Calculated properties

## NiLaSi in I4_1md, (110) facet, 7.4 Å film
DFT (PBE) results
work function: 3.40 eV

## SnZrSe4 in P2/m, 2D sheet, 1 layer
DFT-LDA results
work function: 6.04 eV

## VTiSi4 in P2/c
MS2 results
density of states within about 0.4 eV of the Fermi energy: 0.350 states/eV per atom

## SiGe5N8 in R-3m, neutral vacancy on the N sublattice (V_N) (next to 3 Ge and 1 Si), 28-atom cell, from the pure elements
PET-OMat-S (machine-learned potential) results
E_f: 1.71 eV

## MgHg4S5 in R3m
PET-OMAD-S (machine-learned potential) results
C44: 13.00 GPa

## In3P2Sb in P3m1
DFT (PBE) results
lattice constant a: 4.369 Å
cell parameter along the c axis: 10.75 Å

## TiZrO4 in Pmn2_1, (100) facet, 3.9 Å film
r2SCAN meta-GGA results
ionisation energy: 7.90 eV

## CdMgF4 in Cmmm, neutral vacancy on the F sublattice (V_F) (4-fold site), under +1.5% of biaxial strain in the (010) plane ({110} on the underlying tetragonal axes), 24-atom cell
DFT (PBEsol) results
remark: doubtful: the moment doesn't fit the electron count, so bands are partly filled on this k-mesh
total spin moment per cell: 0.531 Bohr magnetons
largest atomic spin magnetic moment: 0.088 Bohr magnetons

## LiRuN in P63mc, under +1.6% of biaxial strain in the (0001) plane (on the ordered crystal's own axes)
DFT (PBEsol) results
lattice constant a: 3.212 Å
cell parameter along the c axis: 8.441 Å

## Sb2POCl in P4/nmm, (100) surface, 7.8 Å film
DFT (PBEsol) results
mean NN distance: 2.394 Å
separation of the film's two opposite outermost atomic planes: 6.918 Å
shortest nearest-neighbor distance: 1.996 Å

## GaIn4As5 in Imm2, (100) facet, 6.5 Å film
DFT (PBEsol) results
conduction band minimum below the vacuum level: 4.40 eV

## zinc-blende BeS in F-43m, (110) facet, 20.7 Å film
DFT (PBEsol) results
remark: doubtful: it includes the strain energy of another functional's geometry
surface energy γ: 0.77 J m⁻²